compound, space group, method, uniaxial spin fraction at the CB edge (HSE06) [%], CB-edge spin splitting Δ_c from HSE06 [meV], bandgap calculated using HSE06 with SOC [eV], HSE06 VB-edge uniaxial spin fraction [%], HSE06 spin-splitting energy ΔE at the VBM [meV], coefficient of the k-linear term in the valence-band-edge spin splitting calculated with HSE06 [eV Å]
triclinic TlTeS, P1, HSE06 with spin-orbit coupling, 63, 7, 1.20, 99, 71, 0.59